Calculations on a Br monovacancy in C6H7BrO3 (P212121) (at the chemical potentials of the host's decomposition phases) with r2SCAN+rVV10 with HSE06 band edges yield a formation energy with the Fermi level at midgap of 1.65 eV.